Simulation summary

r2SCAN run on YSc2N3 [P2/m, No. 10] finished: lattice constant a = 5.696 Å, lattice constant b = 3.289 Å, lattice constant c = 8.054 Å
r2SCAN run on TiZrCN [R3m, No. 160], tin-on-titanium substitution, x_Sn = 25% finished: lattice constant a = 3.211 Å, lattice constant c = 15.62 Å, mean distance from the doped site to its 6 nearest neighbours = 2.264 Å, change in volume per atom = 3.430 %